- AgPdAl2 (space group No. 225): revPBE lowest optical-branch frequency at the BZ center (negative for an imaginary mode) 102.0 cm^-1
- PdAu6AgIn2 (space group No. 156): MACE-MPA-0 (machine-learned potential) volume per atom 20.9 A^3/atom
- BaCd2PAs (space group No. 99): PBEsol (remark: without LO-TO splitting) highest phonon wavenumber at q = 0 (without LO–TO splitting) 280 cm^-1
- GaN, ultrathin sheet: PBE+D3(BJ) lowest optical-branch frequency at the BZ center (negative for an imaginary mode) 250.9 cm^-1
- Ge2BiSb3Te8 (space group No. 8), -2.4% [100] uniaxial strain, lateral dimensions fixed: PBEsol mean NN distance 2.819 Å, minimum distance from Ge to its nearest neighbors 2.720 Å, longest center-to-vertex distance in the Ge coordination polyhedron 3.372 Å
- TiSiS4 (space group P2): PBEsol (remark: doubtful: it includes the strain energy of another functional's geometry) formation energy -0.66 eV/atom
- ordered Mg0.5Cd0.5SnO3 (space group No. 146), shear strain of +5.4% between the [11-20] and [0001] directions: PBE+D3(BJ) energy difference ΔE with respect to the unstrained lattice 5.362 meV atom⁻¹, τ 2.535 GPa
- CaFCl (space group P4/nmm): optB88-vdW (remark: doubtful) hole effective mass (harmonic mean over directions) 1.528 m₀
- In2AlPSb2 (space group No. 8): PW91 calculated band gap 0.28 eV
- Mo3Ni2C (space group P4132): PBE unit cell dimension a 6.679 Å
- antifluorite Mg2Pb: LDA lowest optical-branch frequency at the BZ center (negative for an imaginary mode) 178.4 cm^-1
- HfMn2Ru9 (space group No. 160): PBE net spin moment 0.03 μ_B/atom
- 21R-SiC (space group R3m), +1.6% biaxial strain in the (0001) plane, other dimensions held: vdW-DF-C09 hole effective mass (harmonic mean over directions) 0.500 m₀; vs experiment: unstrained SiC (phase not stated): hole mass 1 m_e (mean value)
- LuAlO3 (space group P63/mmc), -1% biaxial strain in the (10-10) plane: PBEsol volume per atom 11.2 A^3/atom
- MnTa2W2Cr (space group No. 12): PET-OMat-S (machine-learned potential) lowest optical-branch frequency at the BZ center (negative for an imaginary mode) 98.43 cm^-1
- hexagonal ZnSe: GW (G0W0@PBE) calculated direct band gap 2.422 eV; vs experiment: band gap 2.8 eV (wurtzite)